Compound  Space group  Method  Result
InAl5  C2/m  r²SCAN  ε2^inter(0.5 eV) 222; ε2^inter(0.75 eV) 92; ε2^inter(1 eV) 46; ε2^inter(1.25 eV) 50; ε2^inter(1.5 eV) 47; ε2^inter(2 eV) 20
Y2Pd5Pt  Pbam  r²SCAN  ε2^inter(3 eV) 21; ε2^inter(5 eV) 10
Ti2TaRh3  P4/mmm  r²SCAN  ε2^inter(3 eV) 20; ε2^inter(5 eV) 13
ErAu3  Pmmn  r²SCAN  ε2^inter(3 eV) 7.2; ε2^inter(5 eV) 7.1
AgAu2Sn2  Immm  r²SCAN  ε2^inter(3 eV) 6.4; ε2^inter(5 eV) 3.4
Sr2Ni5Ge4  Fmmm  r²SCAN  ε2^inter(3 eV) 7.8; ε2^inter(5 eV) 7.9
Hf4Ag3Au  P4mm  r²SCAN  ε2^inter(3 eV) 21; ε2^inter(5 eV) 6.0
LaCoNiSi2  I-4m2  r²SCAN  ε2^inter(0.5 eV) 30; ε2^inter(0.75 eV) 28; ε2^inter(1 eV) 17; ε2^inter(1.25 eV) 14; ε2^inter(1.5 eV) 13; ε2^inter(2 eV) 12
Pd2PtGa2  Cmc21  r²SCAN  ε2^inter(0.5 eV) 70; ε2^inter(0.75 eV) 49; ε2^inter(1 eV) 25; ε2^inter(1.25 eV) 24; ε2^inter(1.5 eV) 25; ε2^inter(2 eV) 17
ZrPdIn  P-62m  r²SCAN  ε2^inter(3 eV) 14; ε2^inter(5 eV) 11
V3W3B4  Amm2  r²SCAN  ε2^inter(0.5 eV) 65; ε2^inter(0.75 eV) 48; ε2^inter(1 eV) 41; ε2^inter(1.25 eV) 40; ε2^inter(1.5 eV) 33; ε2^inter(2 eV) 27
Sr3Ag2Si4  C2/m  r²SCAN  ε2^inter(3 eV) 12; ε2^inter(5 eV) 6.2